Simulation summary

Mn2CoAl3 in P4/mmm, +3% biaxial strain in the (001) plane / DFT (PBEsol) / a 2.850 angstrom / lattice parameter c 8.981 angstrom / crystallographic density D<sub>x</sub> 5.685 g/cc / mean nearest-neighbor separation 2.494 angstrom / shortest bond length from Mn to its first coordination sphere 2.538 angstrom / longest Mn–neighbour distance in the first coordination sphere 2.850 angstrom
WNi3 in P4/mmm / DFT (r2SCAN) / heat of formation 0.11 eV/atom
Rh4Cu2In2BC in I4/mmm / DFT (r2SCAN) / average DOS within approximately ±0.2 eV of the Fermi level 0.305 states/eV per atom
manganese(III) iodide in P6<sub>3</sub>/mcm, No. 193, moments aligned in the same direction / DFT-LDA / maximum local spin moment 3.640 Bohr magnetons
Br<sub>6</sub>Cs<sub>2</sub>KV in Fm-3m, No. 225 / AM05 (remark: doubtful: the average over energy may be far from the value at the Fermi level itself, and can even change the other way) / average DOS within approximately ±0.2 eV of the Fermi level 0.779 states/eV per atom
CGeSn in I4<sub>1</sub>md, No. 109 / DFT (r2SCAN) / crystallographic density D<sub>x</sub> 6.091 g/cc / mean nearest-neighbor separation 2.134 angstrom / a 3.654 angstrom / lattice parameter c 16.61 angstrom / ⟨d⟩ from the Sn site to its 2 NNs 2.224 angstrom
La<sub>2</sub>LiO<sub>6</sub>Ta in P2<sub>1</sub>/c, No. 14 / DFT-LDA / theoretical bandgap 3.95 eV
Mo10B4AsP in I422, +2% uniaxial strain along [100] / r2SCAN+D3(BJ) / theoretical bandgap 0.00 eV